Relaxed structures from a DFT study of an ordered monolayer of the carboxylic acid C12H25NO2 (R-COOH → RCOO* + H*, R = 11-aminoundecyl, H* on a surface anion) on bare monoclinic HfO2(001)

They can include metastable forms, forms that only their symmetry keeps from distorting, and reference structures, such as a clean host or a free molecule. Many lattices were held, and may come from another functional. Learned potentials proposed many of the starting structures, and made any amorphous part.

A slab (12 C, 25 H, 8 Hf, 1 N and 18 O atoms), relaxed in rev-vdW-DF2 with the first 6 atoms held:
64
Lattice="5.0895 0 0 0 5.1842 0 0 0 48" pbc="T T F"
O 4.043 3.686 1
O 1.29 1.035 1.263
Hf 2.806 4.949 1.895
Hf 0.106 2.399 2.099
O 1.55 3.67 2.667
O 3.633 1.3 2.998
O 3.936 3.965 3.573
O 0.867 1.606 4.004
Hf 2.477 2.81 4.464
Hf 4.748 0.22 4.829
O 1.249 4.185 5.283
O 3.177 1.302 5.747
O 3.606 3.844 6.155
O 0.425 0.954 6.692
Hf 2.073 4.955 7.105
Hf 4.305 2.374 7.47
O 0.864 3.53 7.913
O 2.758 1.315 8.383
O 3.191 3.964 8.781
O 5.084 1.582 9.328
Hf 1.642 2.729 9.742
Hf 3.956 0.157 10.132
O 0.487 4.187 10.573
H 1.44 0.195 10.861
O 2.143 0.935 10.881
O 3.136 3.313 11.275
O 4.363 1.533 11.964
C 3.875 2.681 12.153
H 4.862 4.22 13.199
H 2.356 4.645 13.19
C 4.126 3.428 13.438
C 2.849 4.073 13.996
H 4.599 2.747 14.163
H 2.138 3.28 14.298
H 1.35 1.021 14.846
H 3.839 0.601 14.855
C 3.117 5.008 15.172
C 1.841 0.489 15.686
H 3.605 4.455 15.999
H 1.124 4.892 16.008
H 2.784 2.253 16.516
H 0.289 2.635 16.54
C 2.081 1.462 16.839
C 0.799 2.103 17.369
H 2.59 0.928 17.666
H 0.098 1.307 17.688
H 1.724 3.873 18.207
H 4.323 4.238 18.203
C 1.027 3.074 18.528
C 4.821 3.705 19.037
H 4.118 2.908 19.345
H 1.532 2.55 19.364
H 3.248 0.675 19.816
H 0.643 0.287 19.9
C 5.022 4.677 20.2
C 3.711 0.13 20.66
H 2.997 4.516 20.945
H 0.41 4.139 21.043
H 4.61 1.883 21.552
C 3.877 1.101 21.823
N 2.598 1.766 22.122
H 1.878 1.066 22.329
H 4.302 0.55 22.693
H 2.677 2.362 22.949

A slab (12 C, 25 H, 8 Hf, 1 N and 18 O atoms), relaxed in rev-vdW-DF2 with the first 6 atoms held:
64
Lattice="5.0895 0 0 0 5.1842 0 0 0 48" pbc="T T F"
O 4.043 3.686 1
O 1.29 1.035 1.263
Hf 2.806 4.949 1.895
Hf 0.106 2.399 2.099
O 1.55 3.67 2.667
O 3.633 1.3 2.998
O 3.937 3.966 3.574
O 0.866 1.608 4.005
Hf 2.476 2.811 4.463
Hf 4.747 0.221 4.828
O 1.251 4.188 5.283
O 3.179 1.304 5.747
O 3.607 3.847 6.156
O 0.427 0.956 6.692
Hf 2.075 4.958 7.104
Hf 4.308 2.377 7.469
O 0.869 3.529 7.911
O 2.762 1.314 8.385
O 3.194 3.964 8.784
O 5.089 1.585 9.328
Hf 1.646 2.733 9.743
Hf 3.958 0.163 10.13
O 0.49 4.192 10.569
H 1.444 0.203 10.861
O 2.146 0.941 10.882
O 3.136 3.322 11.287
O 4.369 1.54 11.963
C 3.888 2.69 12.153
H 4.94 4.199 13.177
H 2.461 4.74 13.196
C 4.173 3.441 13.43
C 2.931 4.142 13.995
H 4.626 2.748 14.158
H 2.186 3.382 14.298
H 1.543 1.162 14.847
H 4.007 0.614 14.86
C 3.246 5.059 15.174
C 2.004 0.605 15.687
H 3.703 4.481 16.002
H 1.247 5.048 16.009
H 3.049 2.309 16.518
H 0.587 2.854 16.526
C 2.295 1.565 16.84
C 1.053 2.289 17.358
H 2.763 1.004 17.674
H 0.299 1.544 17.676
H 2.105 3.985 18.203
H 4.738 4.543 18.196
C 1.345 3.244 18.516
C 0.104 3.973 19.03
H 1.805 2.674 19.348
H 4.432 3.231 19.335
H 3.791 1.047 19.832
H 1.159 0.472 19.884
C 0.388 4.925 20.192
C 4.235 0.486 20.679
H 0.826 4.358 21.038
H 3.468 4.947 21.011
H 0.246 2.15 21.51
H 2.94 2.734 21.473
C 4.525 1.465 21.821
N 3.393 2.279 22.271
H 4.908 0.908 22.694
H 2.682 1.695 22.72

A slab (12 C, 25 H, 8 Hf, 1 N and 18 O atoms), relaxed in rev-vdW-DF2 with the first 6 atoms held:
64
Lattice="5.0895 0 0 0 5.1842 0 0 0 48" pbc="T T F"
O 4.043 3.686 1
O 1.29 1.035 1.263
Hf 2.806 4.949 1.895
Hf 0.106 2.399 2.099
O 1.55 3.67 2.667
O 3.633 1.3 2.998
O 3.938 3.967 3.571
O 0.865 1.606 4.007
Hf 2.48 2.807 4.461
Hf 4.746 0.22 4.832
O 1.249 4.183 5.283
O 3.177 1.302 5.743
O 3.609 3.844 6.147
O 0.42 0.947 6.706
Hf 2.073 4.943 7.099
Hf 4.319 2.389 7.473
O 0.872 3.525 7.914
O 2.751 1.32 8.37
O 3.191 3.97 8.774
O 5.033 1.648 9.366
Hf 1.676 2.671 9.745
Hf 3.843 0.223 10.133
O 0.529 4.26 10.624
O 2.148 0.989 10.823
H 1.196 5.034 10.836
O 3.155 3.4 11.274
O 4.344 1.601 12.001
C 3.877 2.757 12.172
H 4.853 4.311 13.213
H 2.355 4.736 13.209
C 4.122 3.514 13.452
C 2.842 4.154 14.01
H 4.598 2.838 14.18
H 2.13 3.358 14.301
H 3.832 0.672 14.888
H 1.339 1.089 14.877
C 3.109 5.077 15.196
C 1.832 0.554 15.714
H 3.595 4.515 16.018
H 1.117 4.955 16.034
H 2.774 2.315 16.552
H 0.279 2.693 16.575
C 2.072 1.521 16.872
C 0.789 2.159 17.403
H 2.582 0.985 17.696
H 0.089 1.361 17.719
H 1.717 3.924 18.246
H 4.319 4.299 18.225
C 1.015 3.128 18.564
C 4.809 3.764 19.063
H 1.513 2.602 19.403
H 4.099 2.971 19.366
H 3.231 0.732 19.835
H 0.626 0.346 19.93
C 5.004 4.736 20.227
C 3.691 0.187 20.681
H 2.977 4.573 20.963
H 0.389 4.198 21.072
H 4.585 1.942 21.573
C 3.853 1.16 21.843
N 2.573 1.823 22.14
H 1.853 1.124 22.348
H 4.278 0.61 22.715
H 2.653 2.42 22.967

A slab (12 C, 25 H, 8 Hf, 1 N and 18 O atoms), relaxed in rev-vdW-DF2 with the first 6 atoms held:
64
Lattice="5.0895 0 0 0 5.1842 0 0 0 48" pbc="T T F"
O 4.043 3.686 1
O 1.29 1.035 1.263
Hf 2.806 4.949 1.895
Hf 0.106 2.399 2.099
O 1.55 3.67 2.667
O 3.633 1.3 2.998
O 3.942 3.972 3.564
O 0.85 1.624 4.03
Hf 2.49 2.803 4.456
Hf 4.746 0.213 4.838
O 1.279 4.213 5.249
O 3.167 1.289 5.746
O 3.626 3.818 6.132
O 0.382 0.887 6.761
Hf 2.084 4.934 7.077
Hf 4.321 2.389 7.488
O 0.924 3.45 7.832
O 2.752 1.292 8.377
O 3.219 3.958 8.742
O 4.995 1.772 9.488
Hf 1.689 2.722 9.741
Hf 3.807 0.242 10.085
O 0.574 4.371 10.426
H 1.172 5.09 10.816
O 2.241 1.175 10.887
O 2.998 3.717 11.297
O 4.156 0.016 12.415
C 3.542 4.098 12.426
H 1.655 2.158 13.112
H 4.121 2.323 13.364
C 3.486 3.196 13.614
C 2.089 2.679 13.983
H 1.429 3.532 14.231
H 3.955 3.72 14.461
H 0.331 0.66 14.808
H 2.85 0.876 14.881
C 2.187 1.715 15.167
C 0.849 1.159 15.65
H 0.192 1.993 15.966
H 2.692 2.222 16.013
H 1.654 4.517 16.491
H 4.225 4.324 16.555
C 1.017 0.179 16.813
C 4.79 4.82 17.369
H 1.576 0.678 17.629
H 4.153 0.479 17.699
H 3.146 2.735 18.197
H 0.555 3.012 18.195
C 4.98 3.836 18.523
C 3.664 3.248 19.032
H 2.987 4.065 19.345
H 0.416 4.335 19.361
H 2.048 1.114 19.787
H 4.539 1.461 19.889
C 3.839 2.264 20.189
C 2.516 1.645 20.638
H 1.813 2.451 20.926
H 4.32 2.79 21.038
H 3.39 5.059 21.518
C 2.665 0.662 21.793
N 1.379 0.009 22.082
H 0.662 0.713 22.284
H 3.094 1.201 22.669
H 1.448 4.596 22.909

A slab (24 C, 50 H, 24 Hf, 2 N and 52 O atoms), relaxed in rev-vdW-DF2 with the first 18 atoms held:
152
Lattice="-10.179 5.1842 0 -5.0895 -5.1842 0 0 0 48" pbc="T T F"
O -11.226 -1.498 1
O -6.136 -1.498 1
O -11.226 3.686 1
O -13.978 1.035 1.263
O -8.889 1.035 1.263
O -3.799 1.035 1.263
Hf -12.462 -0.235 1.895
Hf -7.373 -0.235 1.895
Hf -2.283 -0.235 1.895
Hf -4.983 -2.785 2.099
Hf -10.072 2.399 2.099
Hf -4.983 2.399 2.099
O -8.629 -1.515 2.667
O -3.539 -1.515 2.667
O -8.629 3.67 2.667
O -6.546 -3.885 2.998
O -11.635 1.299 2.998
O -6.546 1.299 2.998
O -11.336 -1.217 3.557
O -6.24 -1.235 3.584
O -11.344 3.97 3.589
O -4.208 -3.615 3.991
O -9.3 1.597 3.963
O -4.195 1.567 3.988
Hf -7.704 2.808 4.446
Hf -7.699 -2.387 4.477
Hf -2.608 -2.404 4.47
Hf -5.438 -4.963 4.85
Hf -10.524 0.241 4.809
Hf -5.406 0.2 4.82
O -8.943 -1.005 5.267
O -8.973 4.14 5.338
O -3.888 -1.114 5.368
O -6.955 1.292 5.677
O -7.008 -3.911 5.765
O -12.096 1.288 5.752
O -11.67 -1.332 6.1
O -6.595 -1.371 6.194
O -1.481 -1.347 6.171
O -9.696 1.064 6.592
O -4.627 -4.152 6.706
O -4.615 0.966 6.655
Hf -3.042 -0.305 7.124
Hf -13.2 -0.247 7.107
Hf -8.098 -0.167 7.051
Hf -5.803 2.428 7.402
Hf -5.91 -2.842 7.55
Hf -10.927 2.405 7.539
O -9.336 -1.494 7.908
O -9.344 3.653 8.108
O -4.498 -1.404 8.184
O -7.359 1.356 8.237
O -7.479 -3.937 8.364
O -12.513 1.255 8.404
O -11.961 -1.311 8.672
O -1.925 -1.364 8.765
O -6.983 -1.255 8.883
O -10 1.481 9.203
O -4.979 1.685 9.293
O -5.137 -3.696 9.425
Hf -8.328 2.566 9.671
Hf -8.651 -2.149 9.821
Hf -3.424 -2.61 9.896
Hf -5.565 -0.112 9.866
Hf -11.317 0.155 10.028
Hf -1.678 0.33 10.124
O -3.652 -0.614 10.485
O -9.768 -0.872 10.782
O -7.163 1.115 10.751
O -7.619 -3.346 11.03
O -12.822 -1.035 10.962
O -12.296 1.621 10.984
O -9.529 2.474 11.54
O -10.861 4.276 11.478
H -7.469 0.833 11.634
O -6.021 -0.985 11.705
H -13.327 -0.715 11.727
O -4.609 -2.736 11.896
C -10.474 3.158 12.02
C -5.533 -2.003 12.345
H -10.675 0.667 12.777
H -6.633 -4.275 13.235
H -12.195 2.876 13.197
C -11.111 2.718 13.309
C -6.152 -2.233 13.704
H -7.134 -1.732 13.686
H -11.709 -1.369 13.735
C -10.803 1.267 13.692
C -6.319 -3.696 14.118
H -12.879 0.819 14.056
H -10.775 3.423 14.093
H -9.831 1.206 14.213
H -5.351 -4.118 14.447
H -5.534 -1.68 14.439
C -11.9 0.631 14.543
H -2.812 -0.665 14.557
C -11.709 -0.876 14.727
H -7.621 1.667 14.822
H -8.323 -3.401 14.868
C -7.38 -3.872 15.21
H -10.709 -1.073 15.161
H -8.692 3.899 15.198
C -2.54 -0.164 15.505
H -11.953 1.123 15.534
C -7.689 3.681 15.619
H -3.87 -2.503 15.824
H -1.588 -0.629 15.832
C -7.543 2.171 15.807
H -8.586 -0.425 15.981
H -7.083 -3.34 16.133
H -4.595 -0.105 16.192
H -6.525 1.945 16.181
H -9.596 1.857 16.407
C -3.613 -0.482 16.546
H -12.761 -1.012 16.612
C -3.691 -1.989 16.79
C -8.581 1.596 16.769
H -4.907 -4.44 16.955
C -8.495 0.082 16.962
H -2.693 -2.34 17.123
H -9.576 -2.475 17.16
H -7.492 -0.186 17.349
H -5.743 -2.127 17.48
H -10.563 -0.177 17.52
H -3.403 0.043 17.496
C -4.736 -2.459 17.8
H -8.481 2.092 17.753
C -4.717 -3.981 17.946
C -9.565 -0.448 17.918
H -10.866 3.862 18.04
C -9.503 -1.958 18.137
H -13.873 0.884 18.229
H -5.602 0.792 18.327
H -8.525 -2.244 18.566
H -6.737 -4.248 18.685
H -6.502 3.068 18.658
H -4.553 -1.982 18.782
H -9.477 0.074 18.891
C -5.709 -4.55 18.958
C -10.713 4.294 19.049
H -11.752 1.808 19.136
C -5.522 2.719 19.055
N -5.442 1.262 19.223
H -9.697 3.989 19.36
H -2.566 -1.179 19.717
H -6.17 0.929 19.859
H -5.516 -4.107 19.954
C -1.545 -1.507 20.008
H -10.498 -2.005 20.052
N -11.558 2.217 20.054
H -12.218 1.794 20.711
H -1.37 -1.117 21.026

A slab (24 C, 50 H, 24 Hf, 2 N and 52 O atoms), relaxed in rev-vdW-DF2 with the first 18 atoms held:
152
Lattice="-10.179 5.1842 0 -5.0895 -5.1842 0 0 0 48" pbc="T T F"
O -11.226 -1.498 1
O -6.136 -1.498 1
O -11.226 3.686 1
O -13.978 1.035 1.263
O -8.889 1.035 1.263
O -3.799 1.035 1.263
Hf -12.462 -0.235 1.895
Hf -7.373 -0.235 1.895
Hf -2.283 -0.235 1.895
Hf -4.983 -2.785 2.099
Hf -10.072 2.399 2.099
Hf -4.983 2.399 2.099
O -8.629 -1.515 2.667
O -3.539 -1.515 2.667
O -8.629 3.67 2.667
O -6.546 -3.885 2.998
O -11.635 1.299 2.998
O -6.546 1.299 2.998
O -11.331 -1.216 3.551
O -6.239 -1.234 3.584
O -11.349 3.974 3.593
O -4.219 -3.599 3.993
O -9.307 1.605 3.978
O -4.2 1.571 3.998
Hf -7.701 2.811 4.441
Hf -7.696 -2.389 4.479
Hf -2.612 -2.399 4.475
Hf -5.44 -4.958 4.848
Hf -10.526 0.237 4.81
Hf -5.407 0.195 4.823
O -8.937 -1.001 5.268
O -8.956 4.17 5.304
O -3.88 -1.102 5.378
O -12.106 1.281 5.742
O -6.96 1.284 5.662
O -7.017 -3.916 5.772
O -11.664 -1.339 6.086
O -6.593 -1.374 6.19
O -1.481 -1.361 6.188
O -9.732 1.023 6.63
O -4.631 -4.143 6.701
O -4.631 0.959 6.686
Hf -3.037 -0.303 7.146
Hf -13.185 -0.212 7.078
Hf -8.096 -0.167 7.051
Hf -5.803 2.436 7.389
Hf -5.912 -2.841 7.556
Hf -10.915 2.411 7.564
O -9.341 -1.504 7.911
O -9.308 3.615 8.001
O -4.492 -1.409 8.191
O -7.392 1.414 8.177
O -7.495 -3.921 8.38
O -12.503 1.279 8.421
O -11.996 -1.221 8.646
O -1.905 -1.352 8.789
O -6.984 -1.23 8.862
O -9.977 1.516 9.313
O -5.129 -3.688 9.411
O -5.073 1.732 9.373
Hf -8.28 2.63 9.62
Hf -8.625 -2.177 9.805
Hf -3.401 -2.626 9.908
Hf -5.569 -0.119 9.887
Hf -11.27 0.138 10.073
Hf -1.633 0.318 10.158
O -3.651 -0.605 10.462
O -7.338 1.017 10.736
O -9.883 3.918 10.675
O -9.605 -0.798 10.8
O -7.592 -3.339 11.012
O -12.304 1.524 11.019
O -12.307 -1.475 11.136
H -7.995 0.386 11.122
O -6.008 -1.014 11.714
H -6.673 3.144 11.714
O -4.549 -2.73 11.822
C -10.339 3.909 11.886
O -1.159 -0.516 12.135
C -5.443 -2.001 12.334
H -9.116 2.287 12.551
H -13.394 -0.371 12.985
C -9.68 3.132 12.979
H -6.604 -3.125 13.668
C -5.904 -2.269 13.74
H -11.145 -0.378 13.747
H -10.449 2.729 13.657
C -8.715 4.097 13.716
H -7.161 2.573 13.784
H -3.322 -1.154 13.904
H -6.484 -1.398 14.082
H -4.208 -3.473 14.294
C -7.547 3.398 14.417
H -9.295 4.685 14.443
C -4.749 -2.595 14.687
C -11.503 -0.8 14.707
H -8.764 -0.128 14.664
H -9.95 -2.296 14.939
C -3.756 -1.446 14.879
H -1.191 -0.366 15.18
H -4.286 -0.554 15.267
H -11.906 0.058 15.28
H -12.282 2.464 15.414
H -7.888 2.917 15.353
C -10.323 -1.398 15.471
H -5.169 -2.891 15.666
C -9.178 -0.4 15.657
C -2.632 -1.842 15.837
H -6.508 0.43 15.838
H -7.607 -1.818 16.134
C -1.608 -0.746 16.133
H -9.587 0.538 16.085
H -10.668 -1.748 16.463
H -14.229 0.189 16.49
H -10.167 3.071 16.543
C -8.057 -0.903 16.568
H -2.114 0.117 16.609
H -3.071 -2.192 16.793
C -6.974 0.149 16.804
C -10.663 3.93 17.04
H -4.349 1.069 17.058
H -7.455 1.073 17.184
H -5.378 -1.188 17.429
C -14.686 -0.222 17.41
H -8.487 -1.206 17.54
H -11.966 0.433 17.591
C -5.883 -0.271 17.793
H -8.115 3.448 17.817
H -4.979 -4.545 17.925
C -4.854 0.838 18.016
H -11.106 3.518 17.968
C -13.588 -0.813 18.295
H -5.375 1.764 18.317
H -7.442 -3.368 18.381
C -12.407 0.123 18.559
H -9.687 0.564 18.564
H -6.356 -0.54 18.757
H -3.282 -0.425 18.805
H -11.059 -1.51 18.975
H -12.764 1.053 19.043
C -3.803 0.52 19.073
N -7.978 -3.521 19.241
H -8.937 4.05 19.259
C -11.332 -0.535 19.424
C -10.057 0.29 19.579
H -7.297 -3.708 19.981
H -8.811 -1.329 19.958
H -4.299 0.346 20.044
H -10.292 1.242 20.089
H -11.733 -0.764 20.428
N -9.084 -0.439 20.395
H -8.236 0.111 20.543

A slab (24 C, 50 H, 24 Hf, 2 N and 52 O atoms), relaxed in rev-vdW-DF2 with the first 18 atoms held:
152
Lattice="-10.179 5.1842 0 -5.0895 -5.1842 0 0 0 48" pbc="T T F"
O -11.226 -1.498 1
O -6.136 -1.498 1
O -11.226 3.686 1
O -13.978 1.035 1.263
O -8.889 1.035 1.263
O -3.799 1.035 1.263
Hf -12.462 -0.235 1.895
Hf -7.373 -0.235 1.895
Hf -2.283 -0.235 1.895
Hf -4.983 -2.785 2.099
Hf -10.072 2.399 2.099
Hf -4.983 2.399 2.099
O -8.629 -1.515 2.667
O -3.539 -1.515 2.667
O -8.629 3.67 2.667
O -6.546 -3.885 2.998
O -11.635 1.299 2.998
O -6.546 1.299 2.998
O -11.336 -1.222 3.576
O -6.246 -1.225 3.586
O -11.326 3.977 3.556
O -4.221 -3.586 4.007
O -9.317 1.612 3.999
O -4.214 1.589 3.993
Hf -2.596 -2.387 4.449
Hf -7.696 -2.391 4.473
Hf -7.709 2.814 4.465
Hf -5.435 -4.964 4.839
Hf -10.512 0.216 4.822
Hf -5.428 0.219 4.825
O -8.921 -1.004 5.261
O -3.857 -1.035 5.289
O -8.932 4.195 5.294
O -12.086 1.284 5.744
O -7.001 1.29 5.73
O -7.018 -3.912 5.762
O -1.471 -1.371 6.086
O -6.578 -1.376 6.204
O -11.672 -1.35 6.163
O -4.67 -4.194 6.74
O -9.725 0.958 6.661
O -4.651 0.978 6.665
Hf -3.005 -0.235 7.045
Hf -13.184 -0.215 7.109
Hf -8.107 -0.237 7.091
Hf -10.924 2.372 7.467
Hf -5.898 2.355 7.461
Hf -5.87 -2.805 7.588
O -9.356 -1.63 7.871
O -9.314 3.588 7.93
O -4.312 -1.518 7.998
O -7.432 1.288 8.343
O -7.451 -3.933 8.426
O -12.519 1.312 8.374
O -1.817 -1.287 8.586
O -12.048 -1.22 8.856
O -7.032 -1.232 8.886
O -10.147 1.609 9.339
O -5.092 1.587 9.329
O -5.14 -3.495 9.51
Hf -3.356 -2.475 9.609
Hf -8.581 -2.408 9.68
Hf -8.683 2.963 9.87
Hf -1.395 0.067 10.092
Hf -6.515 0.427 10.123
Hf -11.12 0.07 10.2
O -9.529 -1.005 10.622
O -10.044 4.166 10.69
O -2.982 -0.988 10.838
O -7.896 1.439 10.935
O -12.492 1.516 10.987
O -7.611 -3.582 11.143
O -12.49 -1.216 11.401
O -6.104 -1.173 11.563
H -3.226 1.194 11.705
O -5.175 0.783 11.949
H -12.327 1.867 11.881
C -5.32 -0.447 12.286
H -4.677 -3.003 12.611
C -12.106 -0.812 12.581
O -11.152 0.017 12.601
H -7.572 1.845 13.008
H -3.545 -0.677 13.351
C -4.588 -1.014 13.462
C -4.673 -2.533 13.611
H -8.815 4.036 13.584
H -0.898 0.141 13.653
C -7.741 3.856 13.781
H -6.82 -2.714 13.879
H -8.541 -0.243 14.013
C -7.531 2.342 13.989
H -3.761 -2.887 14.125
C -5.891 -3.012 14.401
H -4.981 -0.503 14.363
H -6.52 2.167 14.399
H -9.596 1.957 14.471
C -5.863 -4.522 14.625
H -12.534 -0.747 14.668
H -1.829 -1.863 14.828
C -8.598 1.73 14.894
H -4.859 -4.808 14.992
C -8.462 0.213 15.019
H -9.514 -2.389 15.114
H -2.828 0.44 15.286
H -5.902 -2.5 15.384
H -7.454 -0.042 15.404
H -10.522 -0.132 15.538
C -1.813 0.15 15.618
C -1.733 -1.363 15.814
C -9.523 -0.387 15.939
H -8.577 2.19 15.901
H -12.925 1.256 15.961
C -9.419 -1.902 16.105
H -10.907 3.549 16.187
H -5.436 0.715 16.257
H -3.798 -1.676 16.402
H -8.407 -2.166 16.471
H -1.657 0.653 16.593
H -6.389 2.996 16.7
C -2.783 -1.927 16.769
H -9.465 0.099 16.933
C -12.841 1.745 16.953
H -8.837 4.371 16.99
C -5.38 2.72 17.062
C -5.312 1.205 17.243
H -11.826 1.508 17.322
H -6.427 -1.334 17.385
H -4.724 -3.737 17.544
H -4.306 0.913 17.598
H -2.69 -1.429 17.755
H -7.372 0.955 17.842
C -13.893 1.158 17.892
C -13.811 -0.364 17.995
H -10.359 -1.975 18.05
C -6.368 0.663 18.206
H -12.803 -0.658 18.348
C -6.307 -0.854 18.377
H -7.545 -3.272 18.491
H -10.779 4.526 18.576
H -5.312 -1.162 18.747
H -3.608 -3.576 18.898
N -9.716 2.748 18.88
C -9.775 4.219 18.919
H -8.369 -1.016 18.989
H -6.241 1.151 19.194
H -8.804 2.423 19.212
C -7.377 -1.395 19.319
N -7.303 -2.861 19.397
H -10.416 2.342 19.506
H -9.651 4.645 19.937
H -7.982 -3.225 20.071
H -7.206 -0.996 20.334

A slab (24 C, 50 H, 24 Hf, 2 N and 52 O atoms), relaxed in rev-vdW-DF2 with the first 18 atoms held:
152
Lattice="-10.179 5.1842 0 -5.0895 -5.1842 0 0 0 48" pbc="T T F"
O -11.226 -1.498 1
O -6.136 -1.498 1
O -11.226 3.686 1
O -13.978 1.035 1.263
O -8.889 1.035 1.263
O -3.799 1.035 1.263
Hf -12.462 -0.235 1.895
Hf -7.373 -0.235 1.895
Hf -2.283 -0.235 1.895
Hf -4.983 -2.785 2.099
Hf -10.072 2.399 2.099
Hf -4.983 2.399 2.099
O -8.629 -1.515 2.667
O -3.539 -1.515 2.667
O -8.629 3.67 2.667
O -6.546 -3.885 2.998
O -11.635 1.299 2.998
O -6.546 1.299 2.998
O -11.337 -1.211 3.587
O -6.247 -1.215 3.567
O -11.325 3.957 3.57
O -4.206 -3.598 3.992
O -9.315 1.603 4.008
O -4.231 1.617 3.996
Hf -7.712 -2.366 4.451
Hf -2.598 -2.389 4.46
Hf -7.697 2.798 4.478
Hf -5.408 -4.979 4.822
Hf -10.514 0.217 4.849
Hf -5.447 0.239 4.819
O -3.831 -0.979 5.222
O -8.932 -0.994 5.285
O -8.934 4.149 5.317
O -6.995 -3.894 5.722
O -12.092 1.284 5.776
O -7.012 1.294 5.754
O -6.584 -1.349 6.133
O -11.651 -1.359 6.186
O -1.48 -1.371 6.157
O -4.641 -4.212 6.658
O -9.728 0.985 6.722
O -4.658 0.971 6.668
Hf -3.032 -0.229 7.027
Hf -13.171 -0.224 7.108
Hf -8.097 -0.242 7.13
Hf -5.917 -2.829 7.407
Hf -10.952 2.361 7.536
Hf -5.854 2.365 7.556
O -4.278 -1.644 7.785
O -9.293 -1.643 7.94
O -9.423 3.702 8.024
O -7.416 -3.926 8.334
O -12.475 1.243 8.447
O -7.325 1.174 8.434
O -12.081 -1.306 8.791
O -6.912 -1.335 8.809
O -1.971 -1.278 8.757
O -5.024 -3.653 9.286
O -10.105 1.637 9.396
O -4.976 1.568 9.387
Hf -3.566 -2.343 9.584
Hf -8.46 -2.449 9.843
Hf -8.693 3.05 9.871
Hf -1.234 0.217 9.967
Hf -11.193 0.086 10.132
Hf -6.197 0.163 10.101
O -4.566 -0.98 10.494
O -9.789 -1.125 10.565
O -10.13 4.129 10.804
O -7.562 -3.903 10.996
O -7.57 1.624 10.954
O -12.556 2.01 11.126
O -12.716 -0.806 11.269
O -7.329 -1.261 11.371
H -13.424 -0.364 11.774
H -7.366 1.836 11.886
O -10.814 1.149 12.144
C -11.74 1.997 12.153
C -6.963 -0.808 12.535
O -6.137 0.151 12.533
H -9.525 -1.306 12.843
H -3.959 -2.203 12.877
H -1.624 -1.229 12.924
C -12.014 2.932 13.287
H -7.39 -2.525 13.641
C -3.296 -2.357 13.746
C -7.559 -1.44 13.749
H -5.672 -3.825 13.81
C -9.08 -1.208 13.846
H -13.497 0.64 13.833
H -6.601 3.033 13.879
H -11.307 2.709 14.102
H -9.282 -0.171 14.171
H -3.509 -1.52 14.429
H -4.413 1.949 14.428
C -3.624 -3.675 14.452
H -7.032 -1.084 14.649
C -5.116 -3.755 14.766
C -9.73 -2.214 14.792
C -6.158 3.118 14.892
H -2.517 0.342 14.986
H -8.756 2.02 14.961
H -5.423 -2.794 15.221
H -10.393 4.504 15.241
H -11.509 -1.052 15.252
H -6.486 1.062 15.441
H -13.211 1.435 15.384
C -5.562 -4.886 15.689
H -9.286 -2.141 15.805
C -6.767 2.065 15.815
C -1.978 0.377 15.954
C -8.285 2.146 15.957
H -4.552 -0.575 16.116
H -10.842 1.013 16.116
H -8.58 3.151 16.313
H -7.311 -3.818 16.386
H -2.31 -1.708 16.454
H -5.013 -4.841 16.648
H -8.551 0.084 16.564
H -6.302 2.154 16.818
C -2.531 -0.708 16.876
C -8.838 1.093 16.917
H -6.615 -1.637 17.095
C -4.038 -0.565 17.097
C -10.352 1.156 17.1
H -12.863 -0.059 17.231
H -10.635 2.167 17.449
H -4.246 0.432 17.53
H -4.371 -2.65 17.573
H -10.542 -0.9 17.748
H -2.001 -0.675 17.848
H -8.35 1.217 17.905
C -4.638 -1.656 17.982
C -6.159 -1.558 18.099
C -10.876 0.103 18.078
C -12.397 0.11 18.219
H -6.439 -0.558 18.484
H -6.461 -3.628 18.628
H -12.735 1.109 18.556
H -7.514 3.236 18.825
N -8.237 -2.572 18.941
C -6.769 -2.631 18.993
H -4.18 -1.606 18.991
H -10.412 0.272 19.072
H -8.568 -1.646 19.227
C -12.915 -0.951 19.184
N -9.296 4.248 19.236
H -8.656 -3.249 19.583
H -14.718 -0.049 19.624
H -9.646 3.508 19.849
H -6.354 -2.523 20.02
H -12.434 -0.805 20.176
